Relaxed structures from a DFT study of Al on Si's site next to B on Si's site in SiC (P63mc); 4H polytype, on the Si site with 4 C at 1.88 to 1.89 Å and the Si site with 4 C at 1.89 to 1.90 Å

They can include metastable forms, forms that only their symmetry keeps from distorting, and reference structures, such as a clean host or a free molecule. Many lattices were held, and may come from another functional. Learned potentials proposed many of the starting structures, and made any amorphous part.

A supercell with the defect (1 Al, 1 B, 80 C and 78 Si atoms), relaxed in r2SCAN:
160
Lattice="-6.1558 10.6622 0 7.6948 -2.6655 -10.0772 -12.3116 -5.3311 0" pbc="T T T"
Si -6.156 -5.328 -10.075
Si -3.086 -5.332 -10.076
Si -1.541 -2.668 -10.075
Si 0.007 0 -10.073
Si 3.08 -0.006 -10.075
C -6.154 -5.33 -8.188
C -3.082 -5.33 -8.188
C -7.694 -2.666 -8.188
C -4.618 -2.665 -8.189
C -1.54 -2.666 -8.187
C 1.54 -2.668 -8.19
C 4.619 -2.666 -8.187
C -9.231 0 -8.188
C -6.158 0.002 -8.191
C -3.076 0.001 -8.191
C 0.003 -0.001 -8.188
C 3.082 -0.002 -8.185
C -10.77 2.665 -8.189
C -7.695 2.671 -8.187
C -4.611 2.672 -8.21
C -1.544 2.671 -8.21
C 1.539 2.666 -8.19
C -6.161 5.332 -8.186
C 0.002 5.331 -8.19
C -3.078 5.317 -8.146
Si -4.618 -6.221 -7.557
Si -6.157 -3.557 -7.557
Si -3.078 -3.555 -7.558
Si 0.003 -3.556 -7.559
Si -7.696 -0.889 -7.558
Si -4.617 -0.886 -7.57
Si -1.537 -0.888 -7.56
Si 1.544 -0.893 -7.556
Si 4.623 -0.891 -7.551
Si -9.233 1.777 -7.559
Si -6.151 1.786 -7.57
Si -3.078 1.785 -7.572
Si -0.005 1.781 -7.567
Si 3.076 1.775 -7.558
Si -7.699 4.45 -7.551
Si -1.55 4.45 -7.561
Si 1.537 4.444 -7.56
Si -4.609 4.451 -7.56
Si -3.076 7.087 -7.565
Si -0.001 7.105 -7.56
C -9.233 -3.555 -5.665
C -6.154 -3.554 -5.661
C -3.081 -3.552 -5.662
C -10.772 -0.89 -5.663
C -7.694 -0.889 -5.664
C -4.618 -0.872 -5.672
C -1.538 -0.888 -5.665
C 1.545 -0.887 -5.66
C -12.312 1.774 -5.663
C -9.234 1.775 -5.663
C -6.158 1.786 -5.672
C -3.079 1.783 -5.672
C -0.003 1.777 -5.669
C -10.774 4.437 -5.667
C -4.63 4.442 -5.656
C -1.535 4.438 -5.659
C -6.155 7.109 -5.663
C -3.076 7.114 -5.661
C -7.679 -6.212 -5.648
C -7.713 4.454 -5.648
Si -4.617 -2.67 -5.055
Si -9.223 -5.331 -5.036
Si -6.128 -5.327 -5.01
Si -7.694 -2.668 -5.042
Si -1.537 -2.667 -5.042
Si -9.234 -0.002 -5.04
Si -6.16 0.007 -5.048
Si -3.073 0.005 -5.048
Si 0.004 0.001 -5.041
Si -13.847 2.668 -5.04
Si -10.774 2.661 -5.043
Si -7.7 2.672 -5.043
Si -4.619 2.669 -5.041
Si -1.538 2.668 -5.042
Si 1.539 2.664 -5.043
Si -9.265 5.338 -5.012
Si -6.165 5.332 -5.033
Si -3.08 5.332 -5.047
Si -0.001 5.328 -5.041
Si -4.613 7.996 -5.039
C -10.774 -2.67 -3.153
C -7.7 -2.673 -3.161
C -4.615 -2.499 -3.195
C -12.315 -0.004 -3.15
C -6.156 0.02 -3.163
C -3.076 0.017 -3.164
C 0.01 -0.003 -3.15
C -13.845 2.67 -3.15
C -10.774 2.655 -3.153
C -7.699 2.675 -3.154
C -4.619 2.669 -3.15
C -1.541 2.664 -3.152
C -3.085 5.332 -3.152
C -7.688 7.993 -3.161
C -9.205 -5.33 -3.148
C -9.235 -0.005 -3.15
C -6.184 5.336 -3.145
C -12.204 5.368 -3.113
C -9.343 5.372 -3.114
C -4.612 7.996 -3.15
Si -10.756 -4.446 -2.518
Si -7.645 -4.447 -2.51
Si -12.31 -1.782 -2.518
Si -9.237 -1.786 -2.516
Si -6.195 -1.781 -2.495
Si -3.038 -1.778 -2.496
Si -13.852 0.887 -2.518
Si -10.774 0.879 -2.517
Si -7.708 0.89 -2.509
Si -4.614 0.889 -2.513
Si -1.524 0.89 -2.511
Si -12.299 3.549 -2.514
Si -15.382 3.555 -2.518
Si -9.248 3.551 -2.512
Si -6.159 3.558 -2.515
Si -3.077 3.554 -2.517
Si -7.741 6.219 -2.508
Si -4.628 6.219 -2.517
Si -6.147 8.88 -2.516
B -10.775 5.851 -2.414
C -10.773 6.066 -0.827
C -6.237 -1.742 -0.656
C -9.149 8.923 -0.655
C -10.769 -4.442 -0.624
C -12.315 -1.776 -0.625
C -9.254 -1.78 -0.623
C -13.853 0.883 -0.625
C -10.774 0.886 -0.624
C -7.701 0.896 -0.623
C -4.614 0.883 -0.623
C -1.528 0.9 -0.622
C -12.315 3.534 -0.627
C -9.226 3.537 -0.629
C -15.383 3.555 -0.623
C -6.152 3.553 -0.622
C -3.078 3.552 -0.623
C -13.853 6.224 -0.623
C -7.689 6.224 -0.623
C -4.614 6.219 -0.623
C -6.133 8.883 -0.623
Al -10.77 7.972 -0.063
Si -7.705 -2.654 -0.001
Si -12.314 -0.002 -0.001
Si -6.159 -0.008 -0.003
Si -3.066 -0.006 -0.002
Si -16.92 2.666 0
Si -13.855 2.66 -0.001
Si -10.771 2.665 0.001
Si -18.462 5.33 -0.001
Si -15.387 5.334 0.001
Si -12.309 5.335 -0.03
Si -9.234 5.338 -0.03
Si -6.155 5.334 -0.001
Si -3.081 5.327 0.001
Si -7.683 8.009 -0.003
